amorphous InGaZnO₄ quenched at 270 K/ps, O atom (of a hydroxyl; neighbours Ga at 2.06 Å (which has 5 O), Zn at 2.14 Å (5 O), In at 2.17 Å (6 O); H at 0.964 Å; 0.96 Å from the defect) at interstitial H (charge +1; as a hydroxyl; nearest metals Ga at 2.3 Å, In at 2.5 Å, Ga at 2.5 Å, Zn at 2.6 Å and Ga at 2.7 Å) by r2SCAN (remark: such values missed their lab check; a learned potential made the glass) -> ¹⁷O quadrupolar coupling constant C_Q -6.15 MHz, EFG tensor asymmetry 0.42